Calculated properties

Q: What does PBEsol on r2SCAN+rVV10 geometries give for Si in place of Hf paired with a vacancy of O at the 180° domain wall on (010) in polar orthorhombic (Pca21) HfO2 (with the tetragonal pattern kept and the polar layers in register, charge 0, defect at (0, 0, 0) and (0.25, -0.25, 0.25) of the non-polar parent's cell, 3-fold O site, one defect per 53 Å² of wall, wall moving with oxygen staying in its cation tetrahedron) (remark: not checked against measurements)?
A: The domain-wall motion barrier without the defect, for the same wall area is 0.234 eV.

Q: What does LDA on r2SCAN+rVV10 geometries give for Zn substituting for Al at the 180° domain wall on (10-10) in wurtzite AlN (IDB* zigzag wall, q = -1, 185 Å² of wall per defect, wall kept planar as it moves) (remark: not checked against measurements)?
A: The domain-wall motion barrier without the defect, for the same wall area is 5.791 eV.

Q: What does PBEsol on r2SCAN+rVV10 geometries give for Gd in place of Hf at the head-to-tail 90° domain wall on (011) in polar orthorhombic (Pca21) Hf0.5Zr0.5O2 (a twin that exchanges b and c, by the operation (a,c,b), cations ordered in planes that alternate along a, charge -1, defect at (0, 0, 0) of the non-polar parent's cell, one defect per 75 Å² of wall, wall moving with oxygen staying in its cation tetrahedron) (remark: not checked against measurements)?
A: The domain-wall motion barrier without the defect, for the same wall area is 0.068 eV.

Q: What does PBEsol on r2SCAN+rVV10 geometries give for Gd in place of Zr at the 180° domain wall on (100) in polar orthorhombic (Pca21) ZrO2 (with the tetragonal pattern kept and the polar layers in register, charge -1, defect at (0, 0, 0) of the non-polar parent's cell, one defect per 51 Å² of wall, wall moving with oxygen staying in its cation tetrahedron) (remark: not checked against measurements; depends on the cell's width)?
A: The domain-wall motion barrier without the defect, for the same wall area is 0.198 eV.

Task: estimate the r2SCAN on r2SCAN+rVV10 geometries result for La-for-Hf substitution at the (010)-plane 180° ferroelectric domain wall in o-phase (Pca2_1) HfO2 (same tetragonal pattern either side, aligned polar layers, biaxial strain of -2% across the polar axis, charge state -1, defect position (0, 0, 0) relative to the non-polar parent cell, one defect per 52 Å² of wall, wall stepping with oxygen held in its cation tetrahedron) (remark: not checked against measurements).
Answer: domain-wall motion barrier without the defect, for the same wall area 0.190 eV

Task: estimate the LDA on r2SCAN+rVV10 geometries result for La in place of Zr paired with a vacancy of O at the 180° domain wall on (010) in polar orthorhombic (Pca21) ZrO2 (with the tetragonal pattern kept and the polar layers in register, charge +1, defect at (0, 0, 0) and (0.25, -0.25, -0.25) of the non-polar parent's cell, 3-fold O site, one defect per 54 Å² of wall, wall moving with oxygen staying in its cation tetrahedron) (remark: not checked against measurements; may be far too low, as this method favours a form midway through the step).
Answer: domain-wall motion barrier without the defect, for the same wall area 0.174 eV

Q: What does r2SCAN+rVV10 give for (Sr_Hf, V_O) defect pair at the 180° domain wall parallel to (100) in the polar orthorhombic Pca2₁ phase of Hf0.5Zr0.5O2 (tetragonal pattern reversed, polar layers in register, cations ordered in planes alternating along c, charge 0, defect at (0, 0, 0) and (0.25, -0.25, 0.25) of the non-polar parent cell, 3-fold O site, one defect per 51 Å² of wall, wall moving with O crossing the cation plane) (remark: not checked against measurements)?
A: The domain-wall motion barrier without the defect, for the same wall area is 0.112 eV.

Q: What does HSE06 on r2SCAN+rVV10 geometries give for In substituting for Zn at the 180° domain wall on (21-30) in wurtzite ZnO (IDB* model, kink interval 2½ cells, step mechanism: kink motion, charge: +1, wall area per defect: 89 Å²) (remark: not checked against measurements)?
A: The domain-wall motion barrier without the defect, for the same wall area is 0.486 eV.